| formula | symmetry | case | theory | result |
|---|---|---|---|---|
| MnRhPtGa | F-43m | - | DFT-PBEsol | magnetization M 1.13 μ_B/atom |
| KIrTe2 | P-3m1 | - | DFT-PBEsol | softest optical mode frequency at q = 0 (negative if unstable) 89.60 cm^-1 |
| NbRh₂Al₃ | P4/mmm | +2% biaxial strain in the (001) plane | OFR2 | density of states within about 0.2 eV of the Fermi energy 0.407 states/eV per atom; total energy per atom referenced to zero strain 9.110 meV per atom; mean in-plane stress σ∥ (positive = tensile) 5.268 GPa |
| Ca2HgO3 | R-3m | - | DFT-r2SCAN | volume 16.0 A^3/atom |